Calculated properties

| Compound | Symmetry | Case | Method | Remark | E_form [eV] |
|---|---|---|---|---|---|
| Ca11Sr | P4/mmm | neutral vacant calcium site (Va_{Ca}) (site 3 of 5), supercell size: 24 atoms, chemical potential limit: Sr-rich | PBEsol | - | 1.23 |
| BiPt9Hf2 | P4/mmm | neutral platinum-on-hafnium antisite (Pt_{Hf}), 24-atom cell, chemical potentials of the pure elements | r2SCAN+SOC | doubtful: it includes the strain energy of another functional's geometry | 4.46 |
| Zr4InN | P2/m | neutral Zr vacancy (site 3 of 5), 24-atom cell, from the pure elements | PBEsol | - | 2.06 |
| Rh6ZrGe4 | P-6m2 | neutral vacant germanium site (Va_{Ge}) (9-fold site), 33-atom cell, chemical potentials of the pure elements | r²SCAN | doubtful | 3.29 |
| V7Ge | I4/mmm | neutral Ge-on-V antisite (site 2 of 3), 32-atom cell, Ge-rich | r²SCAN | - | -1.67 |
| ordered ZnSe0.125Te0.875 | Cm | neutral vacant tellurium site (Va_{Te}) (site 2 of 5), 32-atom cell, chemical potentials of the pure elements | HSE06 | doubtful: it includes the strain energy of another functional's geometry | 3.26 |
| Co12W2NbTa | P3m1 | neutral vacant tungsten site (Va_{W}) (site 2 of 2), 48-atom cell, chemical potentials of the pure elements | r2SCAN+rVV10 | doubtful: it includes the strain energy of another functional's geometry | 1.82 |
| VCu3S4 | I-42m | neutral vacant copper site (Va_{Cu}) (site 1 of 2), 32-atom cell, chemical potentials of the pure elements | revTPSS | doubtful: it includes the strain energy of another functional's geometry | 0.46 |
| Zr5In3 | P63/mcm | neutral Zr interstitial, 32-atom cell, Zr-rich | rMS-RPBEl | doubtful: it includes the strain energy of another functional's geometry | 1.35 |
| Al2CaSi2 | P6_3/mmc | neutral vacant silicon site (Va_{Si}), 30-atom cell, chemical potentials of the pure elements | LDA | doubtful: it includes the strain energy of another functional's geometry | 1.71 |
| Cd6S2SeTe3 | P3m1 | neutral tellurium-on-cadmium antisite (Te_{Cd}) (site 2 of 6), 36-atom cell, chemical potentials of the pure elements | PET-MAD-S 1.6 (machine-learned potential) | - | 3.10 |
| RuNiCu | P3m1 | neutral Ni vacancy, 27-atom cell, from the pure elements | HSE06 | doubtful: it includes the strain energy of another functional's geometry | 1.55 |
| zinc titanium nitride | I-42d | neutral vacant zinc site (Va_{Zn}), 40-atom cell, chemical potentials of the pure elements | vdW-DF2 | doubtful: it includes the strain energy of another functional's geometry | 4.56 |
| InAuPdY | F-43m | neutral vacant palladium site (Va_{Pd}), 32-atom cell, chemical potentials of the pure elements | PBEsol | - | 0.95 |
| NbTi5CN5 | P3m1 | neutral carbon-on-nitrogen antisite (C_{N}) (site 5 of 5), 48-atom cell, chemical potentials of the pure elements | MACE-MPA-0 (machine-learned potential) | - | 1.49 |
| NbMoCu2Al8 | P312 | neutral Al vacancy (next to 6 Al, 3 Cu and 3 Nb), 36-atom cell, from the pure elements | HSE06 | doubtful: it includes the strain energy of another functional's geometry | 0.84 |
| ZnRh4Ge2 | P4/mmm | neutral nitrogen interstitial (N_{i}), 28-atom cell, chemical potentials of the pure elements | PBEsol | - | 2.25 |
| AgKRbP | Amm2 | neutral silver-on-rubidium antisite (Ag_{Rb}), 32-atom cell, chemical potentials of the pure elements | PBEsol | - | 1.25 |
| RuNb5 | P4/mmm | neutral vacant ruthenium site (Va_{Ru}), supercell size: 24 atoms, chemical potential limit: Nb-rich | PBEsol | - | 2.30 |
| AlNi4La2P3 | P-4m2 | neutral vacant lanthanum site (Va_{La}), 30-atom cell, chemical potentials of the pure elements | PBEsol | - | 4.59 |
| Ag2Ba2AsSb | P-6m2 | neutral vacant arsenic site (Va_{As}), 24-atom cell, chemical potentials of the pure elements | SevenNet-l3i5 (machine-learned potential) | - | 1.92 |
| AlCoTi2 | I4/mmm | neutral vacant aluminum site (Va_{Al}), 32-atom cell, chemical potentials of the pure elements | SevenNet-0 (machine-learned potential) | - | 3.21 |
| Si2Se | - | neutral Si vacancy (next to 4 Si) in a sheet, 24-atom cell, Se-rich | r²SCAN | - | 2.17 |
| SrRh4Si3 | P4/mmm | neutral Si-on-Rh antisite, 32-atom cell, from the pure elements | rev-vdW-DF2 | doubtful: it includes the strain energy of another functional's geometry | 1.35 |